We ran MS2 on NbBC (P-6m2) (remark: doubtful: it includes the strain energy of another functional's geometry) and found that its energy of mixing from NbB2 and NbC2 in the P63/mmc structure is -269.2 meV/atom.